Computed values

When a boron-for-carbon substitution in zincblende germanium carbide (F-43m) (on 1 of 16 sublattice sites) is calculated with SevenNet-0 (machine-learned potential), the substitution energy is 0.23 eV.

We ran PBEsol+D3(BJ)-ATM on CuAu-ordered AlGaN2 (P-4m2) and found that its computed band gap is 2.88 eV.

We ran PBEsol on a tin-for-aluminum substitution (11-fold site) in Ti2NbAl3 (P-3m1) (on 1 of 18 sublattice sites) and found that its substitution energy is 0.18 eV.

When a (010)-oriented surface of NaY2ScS4 (C2/m) (film thickness 7.7 Å) is calculated with PBE, the density of states within about 0.2 eV of the Fermi level is 0.456 states/eV per atom.

We ran r²SCAN on Si2Ge3C7 (Cm) and found that its density is 4.280 g/cm³, its mean distance to the nearest neighbour is 1.732 Å, its lattice constant a is 13.15 Å, its lattice constant b is 2.833 Å, its lattice constant c is 7.599 Å and its β of the conventional cell is 101.1 °.

We ran PBE on a (100)-oriented surface of Nb2CN (Imm2) (film thickness 6.0 Å) and found that its mean distance to the nearest neighbour is 2.115 Å, its distance between the film's outermost nuclei is 4.271 Å and its shortest distance between two atoms is 2.026 Å.

We ran PBE on siderite (FeCO3) (R-3c) (remark: doubtful) and found that its density of states within about 0.4 eV of the Fermi level is 0.589 states/eV per atom and its spin polarisation near the Fermi level is -99.96 %.

We ran r²SCAN on a (11-20) film of CdZnO2 (about 8 Å thick (on the ordered crystal's own axes), with Hg for the outermost Cd) and found that its electron affinity is 4.91 eV.

We ran r²SCAN on a neutral O vacancy (site 3 of 4) in TaNbP2O10 (P4mm) (28-atom cell) and found that its net spin moment of the cell is 2 μB and its largest spin moment on one atom is 0.365 μB.

We ran PBE on a (100)-oriented surface of MgIn3 (I4/mmm) (film thickness 9.2 Å) and found that its density of states within about 0.2 eV of the Fermi level is 0.499 states/eV per atom.

We ran PBEsol+D3 on a sheet of In5GaTe3Se3 (Cm) (2 layers) (remark: doubtful) and found that its ionization energy is 5.28 eV.

When YSc2InN4 (I-4m2) is calculated with PBE, the lattice constant a is 4.679 Å and the lattice constant c is 9.338 Å.